First-principles data

compound & symmetry & functional & volume-normalised absorption cross-section of a small spherical particle in water over 400–700 nm [μm²/μm³] & volume-normalised absorption cross-section of a small spherical particle in water over 700–1350 nm [μm²/μm³] \\
\hline
BaLa2Rh9 & R-3m & r²SCAN & 13 & 3.6 \\
Mg$_{2}$Au$_{9}$Zn & P4/mmm, #123 & r²SCAN & 25 & 1.4 \\